Simulation summary

1. non-crystalline In-Zn oxide of metal composition In:Zn = 1:3, In atom (bonded to 5 O; 3.98 Å from the defect) at interstitial H (charge -1; as H on metal; nearest metals In at 2.0 Å, In at 2.1 Å, Zn at 2.4 Å, Zn at 2.6 Å and Zn at 2.7 Å): HSE06 on r2SCAN geometries (remark: such values missed their lab check, which had only other elements; a learned potential made the glass; usually not the lowest form at this charge) quadrupole coupling C_Q of ¹¹⁵In -307 MHz
2. monoclinic Hf0.5Zr0.5O2 (P21/c) with 6.25% of its metal sites occupied by Sn and 3.12% of its O sites empty, the vacancies being uncompensated, no applied stress, one SQS realization with cell contents Hf15Zr15Sn2O62: LDA (remark: not checked against measurements) shortest edge of the pseudocubic cell 5.040 Å, middle edge of the pseudocubic cell 5.160 Å, longest edge of the pseudocubic cell 5.230 Å
3. hexagonal germanium oxide, substitutional Si on the Ge site (Si(Ge)), charge 0, atom: Ge with 4 O at 1.74 to 1.76 Å, 3.1 Å from the defect: r2SCAN Bader charge of Ge (ground state) 2.53 e, change in the Bader charge of Ge (from the perfect crystal) 0.01 e
4. the reaction SiCl3CH3* → CH3* + SiCl3* on Si-terminated hexagonal MoSi2(10-11): harmonic transition-state theory on r2SCAN+rVV10//rev-vdW-DF2 (remark: the same calculation in rev-vdW-DF2 missed its lab check on barriers) log10 of the forward rate constant in s⁻¹ (200 °C) -9.5, log10 of the forward rate constant in s⁻¹ (300 °C) -5.5, log10 of the forward rate constant in s⁻¹ (400 °C) -2.8, log10 of the backward rate constant in s⁻¹ (300 °C, per site at unit coverages) -7.8, log10 of the reaction probability per collision from the gas (300 °C) -17.9
5. α-aluminium oxide, Si–vacancy complex (Si(Al)–V(O)), charge 0, spin 1/2, about C1 symmetry, nucleus: O with 4 Al at 1.83 to 2.02 Å, 4.35 Å from the atom with the most spin: HSE06 (remark: this charge is never the stable one) principal ¹⁷O hyperfine value (smallest in size) -77.7 MHz, principal ¹⁷O hyperfine value (middle in size) -78.0 MHz, principal ¹⁷O hyperfine value (largest in size) -101 MHz, core-polarization part of the isotropic ¹⁷O hyperfine coupling 4.84 MHz
6. clean (0001) facet of Ru, reaction HfCp(NMe2)3 → Hf(C5H5)(NMe2)2* + NMe2* (HfCp(NMe2)3 = (cyclopentadienyl)tris(dimethylamido)hafnium) at a full inhibitor layer of CF3COOH (bound by CF3COOH → C2O2F3* + ½ H2; 6.3 per nm²), 1.57 nm² periodic slab, gas held at 10 Pa: transition-state theory on r2SCAN+rVV10 (remark: not checked against measurements; a surface atom is drawn up, over an unknown barrier; from a constrained structure, not a true saddle; its electronic state is in doubt; the adsorbed precursor is ionized, so this holds only at about one per cell; the top may be a constrained point on the way into the layer; with estimated vibrations) log10 of the prefactor of the reaction from the adsorbed state in s⁻¹ (250 °C) 8.4, log10 of the rate constant of the reaction from the adsorbed state in s⁻¹ (250 °C) -52.7
7. Sb single atom on defective free-standing 1H-MoSe2 monolayer with a four-atom vacancy (1 Mo + 3 neighbouring Se) cut from the upper side, adsorbed from below: r2SCAN+rVV10 (remark: this method missed its lab check) height above the sheet's mid-plane -1.81 Å
8. amorphous-phase InGaZnO4, In atom (bonded to 5 O at 2.04 to 2.33 Å), undefected host, quenched structure no. 6: HSE06 on r2SCAN geometries (remark: such values missed their lab check, which had only other elements; a learned potential made the glass) quadrupole coupling C_Q of ¹¹⁵In 314 MHz
9. (101) surface of α-cristobalite SiO2 with a single-silanol density of 4.9 nm⁻², etch step (*O)3ZrF + HF(g) → (*O)2ZrF2···*OH (HF adding across the Zr-O back bond; Zr in place of the reacting Si atom), simulation box with 1.63 nm² in-plane area: transition-state theory on RPBE//r2SCAN+rVV10 (remark: r2SCAN+rVV10 missed its lab check on barriers; a lower adsorbed state, with the proton already passed, may exist; a lower path may exist) log10 of the rate constant of crossing the barrier in s⁻¹ (from the adsorbed state, 25 °C) 7.9, log10 of the rate constant of crossing the barrier in s⁻¹ (from the adsorbed state, 250 °C) 10.1, log10 of the rate constant of crossing the barrier in s⁻¹ (from the adsorbed state, 600 °C) 11.3
10. OH-terminated bixbyite In2O3(111) with a bridging OH density of 3.4 nm⁻², surface O atom (bonded to H and In, and to Hf of the adsorbate; 0.8 Å above the adsorbate-free surface's top heavy atom) beside the adsorbed product of the step O-H* + HfCl4 → O-HfCl3* + HCl, coverage 0.56 × 10¹⁴ cm⁻²: r2SCAN+rVV10 (remark: the product may have lower forms) bond length O-H 0.96 Å, bond length O-In 2.17 Å, bond length O-Hf (to the adsorbate) 2.13 Å
11. (Sr, H) co-doped rutile TiO2 (1 Ti-site Sr and 2 interstitial H in 8 f.u.), lowest-energy configuration found, relaxed at zero stress, space group Cm, ideal rutile axes a ≤ b, single domain, clamped, 0 K: PBEsol (remark: the same calculation in r2SCAN+rVV10 missed its lab check; the rutile cell is partly reconstructed; functionals disagree on how polar it is; undoped rutile TiO2 comes out much too soft) permittivity between fields of ±1 MV/cm (along b) 42.6, polarization induced by 1 MV/cm (along b, in the stiffer sense) 3.57 μC/cm², energy density stored at 1 MV/cm (along b, in the stiffer sense) 1.76 J/cm³, polarization induced by 1 MV/cm (along b, in the softer sense) 3.80 μC/cm², energy density stored at 1 MV/cm (along b, in the softer sense) 1.91 J/cm³
12. the reaction TiCp2* + H* → Ti(Cp)* + CpH* on N/Ti-terminated TiN(100): optB88-vdW//rev-vdW-DF2 (remark: the same calculation in rev-vdW-DF2 missed its lab check; the saddle is only one stage's, and another may be higher; DFT didn't follow the whole path) activation barrier from the separately adsorbed reactants 1.11 eV
13. wurtzite AlN with 8.33% of the anions replaced by P, no external stress, supercell composition Al48P4N44: LDA (remark: the same calculation in r2SCAN+rVV10 missed its lab check) electromechanical coupling kt² 7.4 %
14. gaseous BH3(OH2)⁺, doublet, cation of: aquatrihydridoboron: ωB97X-D3(BJ) highest Hirshfeld spin population on one lone H on the central B 0.25, Hirshfeld spin population on the aqua ligand 0.08
15. Zr2CuGe4 in Cmcm, r2SCAN structure, axes c < a < b: LAK + Boltzmann transport with a constant mean free path (remark: the same calculation in r2SCAN missed its lab check; so anisotropic that a polycrystal's value can lie far from the mean) apparent carrier density from the size of the mean Hall coefficient at 295 K 0.701 ×10²² cm⁻³, Hall mobility at 295 K per nm of mean free path 3.83 cm²/(V s)
16. gaseous Ta(iPr)Cl4, name: tetrachloro(isopropyl)tantalum: ωB97X-D3(BJ) Ta-C distance (center to ligand) 2.134 Å, shortest Ta-Cl distance (center to ligand) 2.273 Å, longest Ta-Cl distance (center to ligand) 2.323 Å, smallest C-Ta-Cl angle 88 degrees, largest C-Ta-Cl angle 119 degrees, smallest Cl-Ta-Cl angle 89 degrees
17. RuAl in Pm-3m, free-standing 1.12 nm thick (111) film, 13 atomic layers, both faces Al-terminated: r2SCAN (remark: not checked against measurements) excess energy over the bulk crystal (0 K, surplus atoms referred to Al metal) 0.297 eV/atom, excess energy per nominal surface area (0 K, surplus atoms referred to Al metal) 2.01 J/m²
18. interstitial hydrogen in amorphous indium gallium zinc oxide (In:Ga:Zn = 1:1:2), averaged over sites: HSE06 (relaxed in HSE06) (remark: a learned potential made the glass; not checked against measurements) lowest single-hop barrier (charge +1, the proton moves to another O) 0.72 eV
19. P21/c HfO2 with 6.25% of the cations replaced by Al and 6.25% by Nb, lattice-matched to the polar phase's (001) plane under +2% biaxial strain, own minimum-energy orientation, cation disorder from a single Hf28Al2Nb2O64 SQS: r2SCAN+rVV10 mean Born effective charge of Al 3.48 e, mean Born effective charge of Hf 5.14 e, mean Born effective charge of Nb 6.19 e, mean Born effective charge of O -2.55 e
20. gas-phase reaction CHF3 → CF2 + HF: ωB97M-V//PBE0-D3(BJ) (remark: not checked against measurements) reaction enthalpy at 298 K 228.5 kJ/mol
21. non-crystalline In-Zn oxide of metal composition In:Zn = 1:5, O atom (bonded to 1 In and 3 Zn; 3.88 Å from the defect) at interstitial H (charge +1; as a hydroxyl; nearest metals Zn at 2.4 Å, Zn at 2.4 Å, Zn at 2.6 Å, Zn at 2.7 Å and Zn at 2.7 Å): LAK on r2SCAN geometries (remark: such values missed their lab check; a learned potential made the glass) quadrupole coupling C_Q of ¹⁷O -2.74 MHz
22. the Σ35 (513)[11-2] symmetric tilt grain boundary in rock-salt ZrN: r2SCAN (remark: not checked against measurements) grain boundary energy 2.238 J/m², excess volume per area 0.52 Å
23. Mg substituting for Al paired with an N vacancy at the 180° domain wall on (10-10) in wurtzite AlN, zigzag-type IDB*, q = +2, defect coordinates (0.333, 0.667, 0) and (-0.333, 0.333, 0) referred to the non-polar parent structure, defect coverage of one per 93 Å² of wall, planar wall displacement: r2SCAN on r2SCAN+rVV10 geometries (remark: not checked against measurements; uncorrected for its images' field, which can attract the wall) highest overall climb for the wall to pass the defect (easier direction) 3.687 eV, highest overall climb for the wall to pass the defect (harder direction) 4.000 eV
24. H2O + SiH(SiH3)2(SiH2OH) → SiH2(OH)2 + SiH2(SiH3)2 (in water), 1 molar in pure water, molecules treated as undissociated, explicit solvent omitted: PBE0-D3(BJ)/SMD//B3LYP-D4 (remark: checked against only a few measurements) Gibbs energy of reaction at 25 °C -87.8 kJ/mol